Formula  Space group  Case  Functional  Remark  Result  expt.
InScO3  R3c, No. 161  at 6 GPa  HSE06  -  computed Eg^dir 4.636 eV  -
AlPN2  R3m, No. 160  -  PBEsol  -  enthalpy of formation -0.36 eV/atom  -
HMnSe2  Cmcm, No. 63  -  PBEsol  -  volumetric mass density 5.204 g/cm3; nearest-neighbor distance averaged over all atoms 2.101 Å; unit-cell parameter a 3.543 Å; unit-cell parameter b 15.05 Å; lattice constant c 5.121 Å; average Mn-site bond length (6 nearest neighbors) 2.488 Å  -
Ga3InTeSe3  P3m1, No. 156  -2.4% biaxial strain in the (0001) plane, other dimensions held  PBEsol+D3(BJ)  -  me* 0.09 mₑ  -
W2NbTaS8  Cmmm, No. 65  -  LDA  -  longest center-to-vertex distance in the W coordination polyhedron 2.437 Å  -
GaInPAs  Pmm2, No. 25  -  SevenNet-l3i5+D3(BJ) (machine-learned potential)  -  min. optical phonon freq. at Γ (imag. as negative) 77.29 cm^-1  -
BaCdBiF  P4/nmm  -  r²SCAN  -  me* 0.18 mₑ  -
BiAlPd6  P4/mmm, No. 123  -1.5% uniaxial strain along [001]  PBEsol  -  strain energy Es 1.254 meV/atom; uniaxial stress σ (positive in tension) -1.740 GPa  -
InAlO3  -  sheet, on the lattice of GaAlO3  HSEsol  -  computed Eg^dir 2.759 eV  -
Ge3As4  P31c, No. 159  -  r²SCAN  without LO-TO splitting  ω_max(Γ) 274 cm^-1  -
MgSnAs2  R3m  +3% uniaxial strain along [0001], other dimensions held  PBE  -  strain energy Es 5.433 meV/atom; uniaxial stress σ (positive in tension) 1.976 GPa  -
ZnAgF3  Pnma, No. 62  -  r²SCAN  -  volumetric mass density 6.147 g/cm3; nearest-neighbor distance averaged over all atoms 2.107 Å; unit-cell parameter a 5.620 Å; lattice constant c 5.594 Å; average Ag-site bond length (8 nearest neighbors) 2.603 Å  -
NbLiO2  P63/mmc, No. 194  -  LDA  -  average high-frequency dielectric constant 8.609; orientationally averaged refractive index in the long-wavelength limit 2.934  -
Ti2CaBaO6  I-42m, No. 121  -  r²SCAN  -  mean atomic volume 12.0 Å^3/atom  -
zinc-blende GaN  F-43m  +2.25% uniaxial strain along [111], other dimensions held  GW (G0W0 from LDA)  -  computed energy band gap 2.51 eV  unstrained GaN (cubic, F-43m): band gap = 3.3 eV
PtIrNa8O8  P4/m, No. 83  -  PBEsol  -  unit-cell parameter a 7.117 Å; lattice constant c 4.683 Å; volumetric mass density 4.894 g/cm3; nearest-neighbor distance averaged over all atoms 2.090 Å; shortest Pt nearest-neighbour distance 1.962 Å; longest center-to-vertex distance in the Pt coordination polyhedron 1.962 Å  -